[HSE06 ΔSCF on r2SCAN+rVV10 geometries] clean rutile TiO2(110) surface, Ti atom (in Cl3Ti; bonded to 3 Cl, and to 3 O of the surface) of the adsorbed product of the step TiCl4 → TiCl3* + Cl*, areal coverage of 0.87 per square nanometer (remark: not checked against measurements; the product may have lower forms; less sure for a transition metal in a compound): EB(Ti 2p3/2) − EB(Ti 2p3/2 of Ti bonded to 4 Cl in gas-phase TiCl4) = -1.17 eV